First-principles data

According to PBEsol, AsRh(100) surface [#62] (11.2 Å thick film) has a computed band gap of 0.00 eV. In the lab, bulk AsRh (B31, Pnma) shows a band gap of 0 eV (a metal, no gap).

At the r2SCAN-L level, BiInO₃ [#33] (remark: doubtful: it includes the strain energy of another functional's geometry) shows a ΔEf of -1.55 eV atom⁻¹.